DFT results

crystal & space group & method & Debye temperature Θ$_{D}$ from the average sound velocity [K] \\
\hline
Ca$_{2}$Pt$_{2}$Ga & Immm, #71 & r2SCAN & 257.5 \\